First-principles data

Task: estimate the r2SCAN result for NbWPtAl5 (space group Pmm2).
Answer: a 3.715 Å, unit-cell parameter b 3.777 Å, lattice constant c 8.703 Å, ρ_calc 8.249 g/cm^3, average nearest-neighbor distance ⟨dNN⟩ 2.657 Å and mean interatomic distance between tungsten and its 12 nearest neighbouring atoms 2.782 Å

Task: estimate the r2SCAN result for WRh2 (space group Pnma).
Answer: a 4.776 Å, unit-cell parameter b 4.354 Å, lattice constant c 8.275 Å, ρ_calc 15.04 g/cm^3, average nearest-neighbor distance ⟨dNN⟩ 2.669 Å and shortest nearest-neighbor distance 2.661 Å

Task: estimate the r2SCAN result for calcium incorporated on the silver sublattice in delafossite AgInO2 (space group R-3m) (substitution level 1/7).
Answer: a 3.294 Å, lattice constant c 19.16 Å, mean dopant-site bond length (CN = 2) 2.170 Å and relative change in volume per atom 1.745 %

Q: What does r2SCAN give for Au substituting for Pd in Cs2PdSb2 (space group C2/c) (1 in 6)?
A: The a is 7.682 Å, the unit-cell parameter b is 15.26 Å, the lattice constant c is 6.840 Å, the mean dopant-site bond length (CN = 4) is 2.757 Å and the relative change in volume per atom is 0.023 %.

Q: What does PBEsol give for platinum incorporated on the indium sublattice in InBi (space group P4/nmm) (substitution level 1/16)?
A: The a is 4.925 Å, the lattice constant c is 4.771 Å, the mean dopant-site bond length (CN = 12) is 3.438 Å and the relative change in volume per atom is -1.212 %.

Task: estimate the r2SCAN result for Sc3AgIn2 (space group P-3m1).
Answer: a 4.964 Å and lattice constant c 12.17 Å

Task: estimate the PBEsol result for manganese incorporated on the cobalt sublattice (next to 6 Co, 2 Ir and 4 W) in WIrCo2 (space group Ama2) (substitution level 1/16).
Answer: a 4.185 Å, unit-cell parameter b 9.104 Å, lattice constant c 5.200 Å, mean dopant-site bond length (CN = 12) 2.583 Å and relative change in volume per atom 0.040 %

Q: What does r2SCAN give for WMo3N2 (space group P-4m2)?
A: The a is 4.226 Å and the lattice constant c is 8.086 Å.

Task: estimate the r2SCAN result for Ti substituting for V in VCrB2 (space group Amm2) (1 in 7).
Answer: a 2.934 Å, unit-cell parameter b 2.983 Å, lattice constant c 7.919 Å, mean dopant-site bond length (CN = 7) 2.254 Å and relative change in volume per atom 1.028 %

Q: What does r2SCAN give for nitrogen incorporated on the carbon sublattice (site 4 of 6) in Sn2Si5C6Ge (space group R3m) (substitution level 1/18)?
A: The a is 3.302 Å, the lattice constant c is 58.40 Å, the mean dopant-site bond length (CN = 4) is 2.072 Å and the relative change in volume per atom is -0.106 %.

Q: What does r2SCAN give for W substituting for Al in AlSb (space group F-43m) (1 in 27)?
A: The a is 6.180 Å, the mean dopant-site bond length (CN = 4) is 2.653 Å and the relative change in volume per atom is 0.126 %.

Task: estimate the r2SCAN result for nitrogen incorporated on the oxygen sublattice in La3SnO2 (space group I4/mmm) (substitution level 1/10).
Answer: a 4.826 Å, lattice constant c 12.29 Å, mean dopant-site bond length (CN = 5) 2.455 Å and relative change in volume per atom 0.390 %